{"formula": "clean InN (10-10)", "case": "reaction H2O(g) → OH* + H* (dissociative adsorption; OH goes to the In atom and H to the N atom) at two bonded surface atoms (bare In and bare N), 1.61 nm² surface cell", "xc": "r2SCAN+rVV10", "O-In bond length of the newly formed bond in the product [Å]": 2.01, "H-N bond length of the newly formed bond in the product [Å]": 1.02}
{"formula": "InF3(01-12)", "case": "ligand transfer F* + Hhfac → hfac* + HF, which hands hfac to a top In atom (originally bonded to 6 F), 1.17 nm² cell", "xc": "r2SCAN+rVV10", "remark": "the product has a lower form", "length of the newly formed O-In bond in the product [Å]": 2.11}